## reaction Si(CH3)(N(C(CH3)(NCH3))(CH3))* → SiN(C(CH3)(NCH3))(CH3)* + CH3* on Co(0001)
harmonic transition-state theory on r2SCAN+rVV10//rev-vdW-DF2 results
remark: the same calculation in rev-vdW-DF2 missed its lab check on barriers
log10 of the forward rate constant in s⁻¹ (200 °C): 0.1
log10 of the forward rate constant in s⁻¹ (300 °C): 2.4
log10 of the forward rate constant in s⁻¹ (400 °C): 4.0
log10 of the backward rate constant in s⁻¹ (300 °C, per site at unit coverages): 3.8

## amorphous In-Ga oxide (In:Ga = 1:1), O atom (bonded to 3 In and 1 Ga; 3.00 Å from the defect) at an O vacancy (charge 0; the missing O was bonded to 1 In and 2 Ga; nearest metals Ga at 1.6 Å, In at 1.6 Å, Ga at 2.7 Å, Ga at 3.0 Å and In at 3.2 Å)
r2SCAN results
remark: such values missed their lab check; a learned potential made the glass
quadrupole coupling C_Q of ¹⁷O: -2.57 MHz
field-gradient asymmetry η: 0.43

## H_i defect in amorphous In-Ga-Zn oxide, cation ratio In:Ga:Zn = 3:1:1, 168-atom supercell, sample 8, EF at the CBM, referenced to ½H₂
r2SCAN results
remark: a learned potential made the glass; not checked against measurements
formation energy at the most stable site (charge +1): -1.70 eV
formation energy at the most stable site (charge -1, counting only the hydride at -1): 1.24 eV

## clean m-HfO₂(001), O atom (bonded to H and C, and to 2 Hf of the surface; donating an H bond to O) of intact adsorbed MeOH, at a coverage of 0.95/nm²
r2SCAN ΔSCF on r2SCAN+rVV10 geometries results
remark: its lab check passed, but had no case like this; the surface is metastable, as it has a lower form; at best metastable, as a reacted form is lower
core-level O 1s binding energy (from the vacuum level of the adsorbate-free surface, calibrated to one measured line): 539.39 eV
core-level O 1s binding-energy shift (relative to the substrate's own line): 3.35 eV
initial-state part of the O 1s shift (relative to the substrate's own line): 2.16 eV
final-state (screening) part of the O 1s shift (relative to the substrate's own line): 1.19 eV

## the gas-phase reaction Al(C2H5)2(EtCp) → AlH(C2H5)(EtCp) + C2H4
ωB97M(2)//PBE0-D3(BJ) results
remark: the same calculation in ωB97M-V missed its lab check
reaction enthalpy at 298 K: 115.1 kJ/mol

## gaseous SiEt4⁺, doublet, cation of: tetraethylsilane
ωB97X-D3(BJ) results
Hirshfeld charge on the Si atom: 0.47 e
least positive Hirshfeld charge on one ethyl ligand: 0.05 e
most positive Hirshfeld charge on one ethyl ligand: 0.37 e
Hirshfeld spin population on the Si atom: 0.17
lowest Hirshfeld spin population on one ethyl ligand: 0.04
highest Hirshfeld spin population on one ethyl ligand: 0.70

## ZrCl₄ adsorption complex on clean Cu(100), undissociated, 0.99 molecules/nm²
rev-vdW-DF2 results
shortest bond from adsorbate Zr to surface Cu: 2.45 Å

## Si2N2O (Cmc21), Fe on Si's site, charge 0, spin 2, about C1 symmetry, nucleus: O with 1 Si at 1.62 Å and 1 Fe at 1.77 Å, 1.77 Å from the atom with the most spin
HSE06 results
principal ¹⁷O hyperfine value (smallest in size): -5.41 MHz
principal ¹⁷O hyperfine value (middle in size): -12.9 MHz
principal ¹⁷O hyperfine value (largest in size): -18.4 MHz
core-polarization part of the isotropic ¹⁷O hyperfine coupling: 4.46 MHz

## ZrSiO₄ (No. 141), H at an interstitial site, in the most stable geometry along its diffusion pathway
HSE06 results
remark: not checked against measurements
relaxation volume (charge +1, Fermi level at the valence band top): 1.9 Å³
relaxation volume (charge +1, Fermi level at the conduction band bottom): 6.3 Å³

## bare Ru(0001) surface, reaction Cl* + SiH3* → SiH3Cl (ligand's removal by a reducing agent's fragment; following SiH3Cl → SiH3* + Cl*; the grafted Si is bonded to three Ru of the surface), 1.01 nm² simulation cell
rev-vdW-DF2//r2SCAN+rVV10 results
remark: not checked against measurements; a higher saddle may lie on the way; other bonds change too
overall barrier (largest rise from any state to a later one, desorption included): 3.71 eV

## a-SiN:H ([H] = 20 at.%, cell composition Si₄₄N₆₂H₂₆), reaction Si-H + H2 → Si-H + H2 of one molecule with one Si-H bond, one representative 1.45 Å bond, attacked Si coordinated by 1 H and 3 N, leaving H by 1 Si
r2SCAN+rVV10 results
remark: the glass is a bond-switching model; an exchange, so it measures only a rearrangement of the glass
zero-point correction to the reaction energy (from the free gas and the empty glass, with the by-product removed to the gas): 0.00 eV

## beta-Si₃N₄, complex formed by H at an interstitial site and a missing N atom, charge +1, spin 1/2, on the N site with 3 Si at a mean 1.73 Å, about Cs symmetry, nucleus: N with 3 Si at 1.70 to 1.73 Å, 4.67 Å from the atom with the most spin
DD-PBE0 on HSE06 geometries results
remark: this charge is never the stable one
isotropic ¹⁴N hyperfine coupling a: 11.5 MHz
axial ¹⁴N hyperfine coupling b (A∥ = a + 2b): 1.83 MHz
quadrupole coupling eQVzz/h of ¹⁴N: -2.09 MHz
net spin on the atom (in its Voronoi cell): 0.034 electrons

## amorphous Ga-Zn mixed oxide with a molar Ga-to-Zn ratio of 1:1, Ga atom (bonded to 4 O; 2.25 Å from the defect) at interstitial H (charge -1; as H on metal; nearest metals Zn at 1.6 Å, Zn at 1.9 Å, Ga at 2.2 Å, Ga at 3.0 Å and Ga at 3.1 Å)
LAK on r2SCAN geometries results
remark: such values missed their lab check; a learned potential made the glass; usually not the lowest form at this charge; the sign means little, as η is near 1
quadrupole coupling C_Q of ⁷¹Ga: -10.2 MHz

## Ba-doped monoclinic ZrO₂ (P21/c) with Ba on 6.25% of cation sites and charge-compensating vacancies on 3.12% of O sites, zero stress, one Zr₃₀Ba₂O₆₂ special quasirandom structure (SQS)
LDA results
remark: not checked against measurements
energy relative to the polar Pca21 phase: -14.1 meV per formula unit

## free film of body-centred tetragonal (P42/mnm) AlN, bare, from bulk and surface energies alone
r2SCAN on r2SCAN+rVV10 geometries results
remark: the same calculation in r2SCAN+rVV10 missed its lab check
thickness below which it is more stable than the wurtzite (P63mc) phase (at that phase's density): 2.8 nm

## anatase TiO2 with 4 interstitial H and 1 Ti vacancy in 16 formula units, lowest arrangement found, stress-free, space group P-4
HSE06 on r2SCAN+rVV10 geometries results
remark: not checked against measurements
calculated band gap: 3.63 eV

## AlMo₃ (No. 223), (211) surface plane, outer planes as cut: Al2Mo2/Mo2/Mo2/Al2Mo2 at depths of 0.0/0.5/1.5/2.0 Å
optB88-vdW//rev-vdW-DF2 results
remark: not checked against measurements
surface energy (at mid-range chemical potentials): 3.04 J/m²

## Rh (No. 225), under (111)[-1-12] shear, all other stress components relaxed
PBEsol results
remark: the same calculation in r2SCAN missed its lab check
ideal shear strength (first peak of the true stress): 22.3 GPa

## InGaZnO4 (P2/m), N on O's site next to Si on Ga's site, Ga and Zn ordered in rows, charge +1, spin 1/2, on the O site with 2 Ga and 2 Zn at a mean 2.03 Å, about C1 symmetry, nucleus: Zn with 4 O at 1.94 to 1.98 Å, 2.59 Å from the atom with the most spin
PBEsol on HSE06 geometries results
quadrupole coupling eQVzz/h of ⁶⁷Zn: -6.62 MHz
net spin on the atom (in its Voronoi cell): 0.019 electrons

## GaAs, Si at an interstitial site
r2SCAN with HSE06 band edges results
remark: a lower state may be missing
highest stable charge: 2 e

## gaseous W(NtBu)(NMe2)⁺, cation of: (tert-butylimido)(dimethylamido)tungsten
ωB97M-V//ωB97X-D3(BJ) results
remark: a ground state's spin is unsure; spin-contaminated
ground-state spin multiplicity: 1

## F-covered bixbyite In₂O₃(111) with 3.4 F atoms per nm², reaction InBr2* + F* + SiBr4(g) → InBr3* + SiFBr3(g) at a top In atom (originally bonded to 3 O and 3 F), in-plane supercell area: 1.78 nm2
r2SCAN+rVV10 results
remark: not checked against measurements; a state may be metastable
reaction energy of the ligand's uptake: -0.94 eV

## HfCl4 adsorbed on α-quartz SiO2(10-10) with 7.6 vicinal silanols per nm², undissociated, 0.76 molecules/nm²
CCSD(T)-corrected RPA+rSE//r2SCAN+rVV10 results
remark: not checked against measurements
adsorption energy (negative if bound): -0.95 eV

## TiN(111), with a full layer of O in the places of the next N, and H on one O in three, carrying the product of Mo(CO)6 → Mo(CO)5* + CO, H2 adsorbed, 0.93 nm² periodic slab, gas held at 10 Pa
transition-state theory on r2SCAN+rVV10 results
remark: not checked against measurements; the precursor's own reaction is doubtful
log10 of the equilibrium fractional coverage by the intact molecule, ignoring reactions (250 °C): -7.8

## neutral Zn atom interacting with a neutral Cd atom in vacuum, lowest-lying state found, central collision (b = 0), energy in the centre-of-mass frame
scalar-relativistic LDA results
remark: not checked against measurements
distance of closest approach (at 1000 eV): 0.623 Å
distance of closest approach (at 3000 eV): 0.4507 Å

## fragmentation of surface-bound CHCHCHCCH into CHCHCCH and CH adsorbates on NiSi(010) (Ni and Si in the terminating layer, unit cell edges b < a < c)
harmonic transition-state theory on RPBE//rev-vdW-DF2 results
log10 of the forward rate constant in s⁻¹ (200 °C): -2.2
log10 of the forward rate constant in s⁻¹ (300 °C): 0.4
log10 of the forward rate constant in s⁻¹ (400 °C): 2.3
log10 of the backward rate constant in s⁻¹ (300 °C, per site at unit coverages): -2.1

## Ag substituting for one Si atom in the top layer of the Co/Si-terminated CoSi(100) surface
r2SCAN+rVV10 on rescaled rev-vdW-DF2 geometries results
remark: the same calculation in rev-vdW-DF2 missed its lab check on pure metals; the slab may have a lower magnetic state
segregation energy (from the like site 4.4 Å deep, negative if this site is favored): -1.31 eV

## amorphous In-Zn oxide (In:Zn = 1:2), Zn atom (neighbours O at 1.90, 1.96 and 1.99 Å; nearest metal Zn at 2.79 Å; 1.69 Å from the defect) at an O vacancy (charge +1; the missing O was bonded to 1 In and 3 Zn; nearest metals Zn at 1.7 Å, In at 1.8 Å, Zn at 2.2 Å, Zn at 2.7 Å and In at 3.2 Å)
r2SCAN results
remark: a learned potential made the glass; it may ionize in a larger cell; this form is never the stable one in HSE06
net s spin on the atom (in its PAW sphere): 0.042 electrons
net p spin on the atom (in its PAW sphere): 0.041 electrons
net d spin on the atom (in its PAW sphere): 0.007 electrons

## phosphosilicate glass (PSG) with P:Si = 1:8 (Si₃₂P₄O₇₄ model), reaction P-O + H2O → P-OH + H-O of one molecule with one P-O bond, 3 typical bonds, averaged
r2SCAN+rVV10 results
remark: this method missed its lab check on reaction energies; the glass is a bond-switching model
reaction energy (from the free gas and the empty glass, negative if favourable): 0.09 eV

## Si₄O₅N₂ (amorphous), reaction Si-O + NH3 → Si-NH2 + H-O of one molecule with one Si-O bond, attack at the Si of one SiO2N2 unit, 1.65 Å bond picked for low saddle-point energy, leaving O shared by 2 Si with a bridging angle of 91°
PBE0-D3(BJ) on r2SCAN+rVV10 geometries results
remark: the same calculation in r2SCAN+rVV10 missed its lab check on reaction energies; a learned potential made the glass
reaction energy (from the free gas and the empty glass, negative if favourable): -0.52 eV

## O atom loss from gaseous IrO₄ to form IrO₃
CCSD(T)//ωB97X-D3(BJ) results
remark: not checked against measurements; some of this molecule's thresholds have a large triples correction; spin-contaminated
bond dissociation energy at 0 K: 2.62 eV

## short-circuited Ru(0001)/Hf₀.₅Zr₀.₅O₂(111)/Ru(0001) capacitor with a polar Pca2_1 film, 6 cation planes thick, ordered alloy, hcp Ru strained to fit the film, abrupt single-domain model, polarization counted from cubic fluorite, planes counted from the interface that the polarization points away from
r2SCAN+rVV10 results
remark: not checked against measurements
density of states at the Fermi level in cation plane 1: 0.092 per eV per cation
density of states at the Fermi level in cation plane 2: 0.0054 per eV per cation
density of states at the Fermi level in cation plane 3: 0.00026 per eV per cation
density of states at the Fermi level in cation plane 4: 0.00035 per eV per cation
density of states at the Fermi level in cation plane 5: 0.0063 per eV per cation
density of states at the Fermi level in cation plane 6: 0.12 per eV per cation